Simulation summary

We ran GW (G0W0 from PBE) on zinc-blende GaP in F-43m (+1.2% biaxial strain in the (001) plane) and found that its calculated band gap is 1.86 eV. As measured, unstrained GaP (zincblende, F-43m) has a band gap of 2.2 eV (300 K).